Calculated properties

PET-MAD-S 1.6 (machine-learned potential) run on ordered Mg0.5Zn0.5O in P4/mmm, (110)-plane biaxial strain: +0.8% finished: energy relative to the unstrained structure = 1.070 meV per atom, average in-plane stress (tensile positive) = 2.195 GPa
PET-OMat-S (machine-learned potential) run on w-BN, (11-20)-plane biaxial strain: -1.6% finished: energy relative to the unstrained structure = 9.785 meV per atom, average in-plane stress (tensile positive) = -17.02 GPa
GFN1-xTB (tight binding) run on zinc-blende GaAs in F-43m, [110]–[001] shear strain: +1.5% finished: energy relative to the unstrained structure = 0.592 meV per atom, shear stress τ = 0.535 GPa
SevenNet-l3i5+D3(BJ) (machine-learned potential) run on tetragonal perovskite PbTiO3, (001)-plane biaxial strain: -1% finished: energy relative to the unstrained structure = 0.663 meV per atom, average in-plane stress (tensile positive) = -0.619 GPa
revPBE run on ZnO in F-43m, -3% uniaxial strain parallel to [111] finished: energy relative to the unstrained structure = 5.896 meV per atom, uniaxial stress σ (positive in tension) = -4.707 GPa
GFN1-xTB (tight binding) run on InAlPAs in P3m1, (0001)-plane biaxial strain: +2.4% finished: energy relative to the unstrained structure = 10.39 meV per atom, average in-plane stress (tensile positive) = 2.844 GPa
PET-OMAD-S (machine-learned potential) run on cuprite (Cu2O), (001)-plane biaxial strain: -0.5% finished: energy relative to the unstrained structure = -0.008 meV per atom, average in-plane stress (tensile positive) = 0.011 GPa
PET-OMAD-S (machine-learned potential) run on beta-SrCN2 in R-3m, +0.8% biaxial strain in the (0001) plane finished: energy relative to the unstrained structure = 0.569 meV per atom, average in-plane stress (tensile positive) = 0.662 GPa